{"formula": "trigonal Ba3Fe2RhO9", "sg": "#164", "xc": "r2SCAN+U", "O 2p electron count per atom (filled states)": 5.1, "band center ε_2p − E_VBM of occupied O states [eV]": -2.03}
{"formula": "Y2CBr2", "sg": "P-3m1", "xc": "r2SCAN+rVV10", "Y 4d electron count per atom (filled states)": 1.8, "C 2p electron count per atom (filled states)": 3.5, "band center ε_2p − E_VBM of occupied C states [eV]": -0.55, "Br 4p electron count per atom (filled states)": 5.3, "band center ε_4p − E_VBM of occupied Br states [eV]": -3.19}
{"formula": "KBiP2S6", "sg": "P21", "xc": "r2SCAN", "S 3p electron count per atom (filled states)": 4.6, "band center ε_3p − E_VBM of occupied S states [eV]": -2.03}
{"formula": "tetragonal La2PtGa8", "sg": "#123", "xc": "r2SCAN", "Ga 4s electron count per atom (filled states)": 1.2, "centroid of the occupied Ga 4s PDOS (EF = 0) [eV]": -6.05, "Ga 4p electron count per atom (filled states)": 1.9, "centroid of the occupied Ga 4p PDOS (EF = 0) [eV]": -3.28}